{"compound": "CoNiSi4 (cobalt nickel silicide)", "space_group": "P4/mmm", "system": "Ge on the Si site, -1% (001) epitaxial strain, dopant fraction 1/16", "method": "GGA-PBEsol", "substitution energy [eV]": 0.7}
{"compound": "β-silicon nitride", "space_group": "P6_3/m", "system": "O on the N site (site 2 of 2), substitution level 1/16", "method": "SevenNet-l3i5+D3(BJ) (machine-learned potential)", "substitution energy [eV]": -0.7}
{"compound": "Hf2SSeTe2", "space_group": "Cm", "system": "As substituting for S (site 2 of 2), 1 in 4", "method": "optB88-vdW", "remark": "doubtful: it includes the strain energy of another functional's geometry", "substitution energy [eV]": 2.2}
{"compound": "Si3C2Ge", "space_group": "P2_1", "system": "Bi on the Ge site, substitution level 1/4", "method": "DFT-LDA", "remark": "doubtful: it includes the strain energy of another functional's geometry", "substitution energy [eV]": 1.8}
{"compound": "Mg4S3Te", "space_group": "P3m1", "system": "Sb on the Te site, substitution level 1/4", "method": "GGA-PBEsol", "substitution energy [eV]": 1.8}
{"compound": "In2PAs", "space_group": "C222", "system": "S on the As site, in-plane biaxial strain of +1%, (110) orientation (pseudocubic {100}), 1-in-8 substitution", "method": "GGA-PBEsol", "remark": "doubtful: it includes the strain energy of another functional's geometry", "substitution energy [eV]": -0.4}
{"compound": "orthorhombic platinum silicide", "system": "Au on the Pt site, substitution level 1/16", "method": "GGA-PBE", "substitution energy [eV]": 1.8}
{"compound": "cristobalite-type boron phosphate", "space_group": "I-4", "system": "Si on the B site, substitution level 1/5", "method": "PET-OMat-S (machine-learned potential)", "substitution energy [eV]": 1.3}